[DFT-r2SCAN] Ti impurity in a Σ7 [-111](321) symmetric tilt boundary of BCC Mo, Mo-site substitution, solute areal density 5.38 nm⁻² (remark: the solute's site lies off the boundary plane; the solute changed the boundary's structure): shortest Ti–Mo interatomic distance = 2.70 Å, minimum Ti-Ti distance = 2.73 Å, QTAIM (Bader) atomic charge of the Ti solute = 1.04 e, expansion normal to the boundary relative to the clean boundary = 0.00 Å
[r2SCAN+rVV10] one Ti atom on free-standing monolayer 1H-MoS2 with Re in place of one Mo, at the transition state for passing through: minimum Ti–Mo distance = 2.87 Å, sheet distortion energy (E_dist) = 6.78 eV